DFT results

Pb6B10O21 (P-1, no. 2), Ge at the B position, lattice site 2i, frac. coords [0.44, 0.57, 0.8]
functional: r2SCAN with HSE06 band edges
unpaired electrons (charge +1): 0.00
unpaired electrons (charge -1): 0.00
unpaired electrons (charge -2): 1
unpaired electrons (charge -3): 0.00

Sb2O3 (Pccn), interstitial Li, in the growth that favours it most
functional: r2SCAN with HSE06 band edges
remark: further charges may be stable
formation energy with Fermi level in mid gap: 0.80 eV